DFT results

tetragonal Al1 K1 O4 Si1 (I-4) (-0.5% (001) biaxial strain) was studied in mBEEF, where its energy at which optical absorption first reaches 10 per micrometre equals 7.363 eV, its reflectivity at 589 nm equals 4.042 %, its real part of the complex refractive index at 589 nm equals 1.503, its extinction coefficient at 589 nm equals 0.000, its real part of the complex refractive index at 193 nm equals 1.679 and its extinction coefficient at 193 nm equals 0.004. When unstrained Al1 K1 O4 Si1 (kalsilite, P63) is measured, the refractive index is 1.54 (at 589 nm, single listed value).